First-principles data

indium antimonide-I(110) surface, thickness t = 13.9 Å
functional: DFT (PBEsol)
IP: 4.53 eV
lab value: ionisation energy = 4.77 eV (single crystal, (110) face, photoelectric threshold)